Calculated properties

r2SCAN predicts that La3FeSb6 (C222) has a calculated density of 6.76 g/cm^3, a ΔE vs. competing phases of 49 meV/atom, a cohesive energy of the solid of 4.06 eV/atom and a DOS(E_F) of 0.32 per eV per atom.
r2SCAN predicts that Ga2Al4O9 (P-3c1) has an optical dielectric constant calculated with r2SCAN of 3.35.
HSE06 predicts that RbSbTe2 (R-3m) has a calculated bandgap of 1.18 eV.
r²SCAN+D4 predicts that POF3 (P-3m1) has a lattice energy of 48.1 kJ/mol and a lattice energy E_latt excluding the dispersion term of 30.1 kJ/mol.